First-principles data

[hybrid DFT (HSE06)] Sn2HgPtSc2 [R3m]: calculated band gap = 0.53 eV
[r2SCAN+rVV10] Bi5Y3Se12 [Cm]: heat of formation = -1.07 eV per atom
[DFT-PBEsol] CrH2 (chromium dihydride) [Pnma]: calculated density = 5.66 g/cm3, electronic density of states at the Fermi level N(EF) = 0.25 per eV per atom
[DFT (r2SCAN)] NaFe2As2 [I4/mmm]: volume per atom = 19.4 Å³/atom
[rev-vdW-DF2] Ta3I4Cl3 [Pa-3]: volume per atom = 28.9 Å³/atom
[r2SCAN+rVV10] ReCl4 (rhenium tetrachloride) [P2_12_12]: maximum atomic magnetic moment μ_max = 1.59 μ_B, μ_0M_s = 0.00 T, ferromagnetic stabilization energy relative to the lowest competing magnetic order = -50 meV per magnetic atom
[DFT (r2SCAN)] Ni3Fe2Sr [P6/mmm]: heat of formation = 0.01 eV per atom
[DFT (r2SCAN)] CoPd [P-6m2]: volume per atom = 13.1 Å³/atom
[PET-OMat] Sr2Mn3O8 [C2/m]: (∂P/∂T)_V at 300 K (MLIP) = 2.68 MPa/K
[r2SCANh] LiAlP2 [P-421m]: volume per atom = 18.5 Å³/atom
[DFT (r2SCAN)] Hg3Te2F2 [I213]: calculated density = 8.23 g/cm3, cohesion energy = 1.91 eV per atom
[r2SCAN+U with independent particles and HSE06's gap, at long wavelengths] MnLiF4 [P1], gap: HSE06, wavelength: 589, thickness: 500: long-wavelength refractive index (IPA) = 1.34, long-wavelength birefringence in the independent-particle approximation = 0.021
[DFT (r2SCAN)] Na2MnH2O [P21/c]: degree of spin polarisation of a current flowing in the best direction = 0.0 %, maximal altermagnetic spin-splitting energy = 0.00 eV, average altermagnetic spin splitting = 0.000 eV, energy of the lowest non-altermagnetic order relative to the lowest altermagnetic order = -133.9 meV per magnetic atom
[DFT (r2SCAN)] GaIr4NiW2 [P4/mmm]: maximum atomic magnetic moment μ_max = 0.57 μ_B, μ_0M_s = 0.00 T, absolute DOS spin polarization at EF = 0.0 %, ferromagnetic stabilization energy relative to the lowest competing magnetic order = -12 meV per magnetic atom
[r2SCAN+rVV10] Mn2O3 [C2/c]: calculated density = 5.19 g/cm3, signed distance to the hull of all other phases (positive above) = 29 meV atom⁻¹, cohesion energy = 5.19 eV per atom [lab value: Mn2O3 (Ia-3): cohesive energy = 2267.9 kJ/mol, or 4.701 eV per atom (enthalpy of atomisation at 298 K); Mn2O3 (bixbyite, Tl2O3 type, Ia-3): density = 5.032 g/cm³ (298 K, X-ray density)]
[DFT (r2SCAN)] AuGd2O3F [P3m1]: magnetization M = 0.00 μB/atom